1. Na2BeB2O5 in C2/c, at 300 K: r2SCAN cubic forces at classical thermal displacements percent of harmonic 14, four phonon percent of heat carrying phonons scattering 20, tunnelling percent of conductivity 15
2. ScFe2Si2 in Pbcm, at 600 K: r2SCAN cubic forces at classical thermal displacements percent of harmonic 19, four phonon percent of heat carrying phonons scattering 7, tunnelling percent of conductivity 6
3. SrTiGe2O7 in C2, at 300 K: r2SCAN cubic forces at classical thermal displacements percent of harmonic 15, four phonon percent of heat carrying phonons scattering 12, tunnelling percent of conductivity 12
4. SrP8N14 in Cmcm, at 600 K: r2SCAN cubic forces at classical thermal displacements percent of harmonic 16, four phonon percent of heat carrying phonons scattering 9, tunnelling percent of conductivity 8